Computed values

With r2SCAN+rVV10//rev-vdW-DF2, we obtain for the reaction SiH3Cl* → SiH2Cl* + H* on Si-terminated tetragonal MoSi2(112) precovered with 3.6 (Cp) per nm² (1.65 nm² of surface per periodic cell) (remark: the same calculation in rev-vdW-DF2 missed its lab check on clean surfaces' barriers; the layer rearranges into a higher form than its reference, and a lower one may exist; the search may have missed a lower arrangement of the layer; the clean surface's cell may differ in width; it binds differently on the clean surface) a coverage-induced shift of the transition-state energy from its clean-surface value, both relative to the gas phase of 0.48 eV. Calculations on the ligand transfer F* + Sn(acac)2 → acac* + SnF(acac), which hands acac to a top Al atom (originally bonded to 5 F) on amorphous AlF3 (simulation cell with a 1.39 nm² cross-section parallel to the surface) with RPBE//r2SCAN+rVV10 (remark: not checked against measurements; one site of one small amorphous model) yield an adsorption energy before reaction (negative if bound) of -0.93 eV, a ΔE_rxn (separated reactants → separated products) of -0.38 eV, a ΔE_rxn (separated reactants → adsorbed products, before desorption) of -0.20 eV and a desorption energy of the volatile product of -0.17 eV. Calculations on Al on Mg's site next to Ga on Mg's site in MgO (Fm-3m) (in its lowest form at each charge) with DD-r2SCAN (remark: not checked against measurements) yield a lowest principal value of the force dipole tensor at defect charge q = 0 (positive when it dilates the crystal) of 8.2 eV, a middle principal value of the elastic dipole tensor P_ij at q = 0 (positive = expands the crystal) of 11.0 eV and a largest eigenvalue of the defect force-dipole tensor at charge 0 (positive when the defect expands the lattice) of 14.4 eV. Calculations on the Sc_{Si} defect in 3C-silicon carbide (F-43m, #216) (most favourable atomic arrangement for each defect charge) with HSE06 (remark: not checked against measurements) yield an E(0/-) - E_VBM of 0.57 eV, a dε(0/-1)/dP, referenced to the VBM of 4 meV/GPa and a d[E_C − ε(0/-1)]/dP of -7 meV/GPa. In the lab, SiC (6H, P63mc) shows a defect level above the valence band of 0.24 eV (for Sc, acceptor, thermal ionisation). With r2SCAN, we obtain for an O atom (bonded to 2 In and 1 Zn; 3.79 Å from the defect) at an O vacancy (charge +2; the missing O was bonded to 1 Ga and 2 Zn; nearest metals Zn at 2.1 Å, Ga at 2.1 Å, Zn at 2.9 Å, In at 2.9 Å and Ga at 3.1 Å) in melt-quenched amorphous InGaZnO4 (quench rate 3 K/ps) (remark: not checked against measurements; a learned potential made the glass; includes a lasting rearrangement of the glass; without the cell's charged background, about 0.2 eV higher per unit of positive charge; with the core hole its sign may differ) a ΔE_B(O 1s, initial state) with respect to the pristine-film O average of -0.14 eV and an O 1s binding energy shift in the initial-state approximation, relative to the same atom without the defect of -0.16 eV. Calculations on P on Si's site next to interstitial H in alpha-quartz SiO2 (P3221) (net spin 1 μB at charge -1 and 0 μB at charge -2, in a metastable form at charge -2) with HSE06 (remark: one charge is never the lowest (negative U); the pair isn't bound at some charges) yield an E(-/2-) - E_VBM of 7.44 eV and an E_CBM - E(-/2-) of 0.38 eV. Calculations on the surface reaction P(CH3)3* → P(CH3)2* + CH3* on η2 CuAl(001) (Al/Cu termination, b < c < a setting) with rev-vdW-DF2 (remark: this method missed its lab check) yield an intrinsic activation energy of the surface step, from the adsorbed reactant of 1.73 eV and a transition-state energy relative to the gas-phase reactant of 0.36 eV. With rev-vdW-DF2, we obtain for CH adsorbed on Si-terminated NbSi2(10-12) precovered with 3.9 Si per nm² (1.53 nm² cell) (remark: this method missed its lab check on clean surfaces; the surface itself rearranges; an adsorbed state may be short-lived; the search may have missed a lower arrangement of the layer) a ΔE_form (ref. CH4(g) and H2(g)) of 0.87 eV and a shift in adsorption energy vs. the clean surface (positive if weaker) of 0.14 eV.